{"formula": "hydroxylated (101) face of α-cristobalite SiO2 with 4.9 OH nm⁻² present as single silanols", "case": "band of the O-H stretch of weakly hydrogen-bonded OH bonded to Si (one mode per cell) at the reacting site before the step O-HfBr3* + H2S → O-HfBr2(SH)* + HBr (earlier: HfBr4 binds at O-H and loses Br as HBr), 1.6 nm² per periodic cell", "xc": "r²SCAN+rVV10", "remark": "not checked against measurements", "infrared intensity (per cell, field normal to the surface) [km/mol]": 120}